{"compound": "VNbMo₂O₁₀", "space_group": "P4mm", "system": "[001], [100] shear strain component = +3.6%", "method": "GGA-PBE", "net spin moment [μ_B/atom]": 0.01}
{"compound": "VCuCl₂F", "space_group": "C2/m", "system": "at 3 GPa", "method": "optB88-vdW+U", "net spin moment [μ_B/atom]": 0.00}